DFT results

| formula | space group | case | method | highest spin magnetic moment among all atomic sites [μ_B] |
|---|---|---|---|---|
| V₆WO₁₂ | R3̄, No. 148 | - | hybrid DFT (HSE06) | 1.646 |
| RbTmO2 | R-3m | (11-20) surface, 3.4 Å film | DFT (r2SCAN) | 1.854 |